DFT results

tetragonal MoN (I4/mmm) | DFT-PBEsol (remark: doubtful: it includes the strain energy of another functional's geometry) | energy relative to the P63mc structure 329.4 meV/atom
monoclinic Co3Bi2P2 (C2/m) | WC | volume 17.1 Å³ per atom
2H-CuGaO2, (0001) biaxial strain, ε = +3% | DFT-PBEsol | mean electron effective mass 0.48 electron masses
Pb2LaNbO6 (C2/m), +1% biaxial strain in the (010) plane | DFT-PBE | mean electron effective mass 0.38 electron masses
MnIn2O4 (Fd-3m), -1.5% biaxial strain in the (001) plane | DFT-HSE06 | computed smallest direct gap 2.099 eV | largest spin moment on one atom 4.137 μB
rhombohedral CoNi3Si4 (R3), (0001) biaxial strain, ε = +2% | DFT-PBEsol | density of states within about 0.2 eV of the Fermi level 0.324 states/eV per atom
cubic Ag6NBr3 (Fm-3m) | PET-OMat-S (machine-learned potential) | formation energy 0.17 eV per atom
TiSnS4, sheet, on the lattice of TiSnSe4 | DFT-PBE | electron affinity 6.63 eV
Cd2HgF6 (P-3m1), +3% biaxial strain in the (0001) plane, other dimensions held | DFT (LDA) | hole mass (harmonic mean over directions) 7.672 m_e
SnGe2O6 (C2), -2% biaxial strain in the (010) plane | DFT-PBEsol | computed smallest direct gap 2.561 eV
rhombohedral ordered SnS0.5Se0.5 (R-3m), (11-20) biaxial strain, ε = -1% | DFT-PBE | volume 26.5 Å³ per atom
monoclinic ordered PbS0.25Se0.25Te0.5 (C2/m), -0.75% [100] uniaxial strain | PET-OMat-S (machine-learned potential) | volume 31.8 Å³ per atom